{"formula": "Cu2ZnPd", "sg": "Fm-3m", "xc": "PET-OMAD-S (machine-learned potential)", "remark": "doubtful: the cell and its end members may not have kept one structure", "energy relative to the composition-weighted average of CuZn and CuPd in their Pm-3m forms [meV atom⁻¹]": -75.48}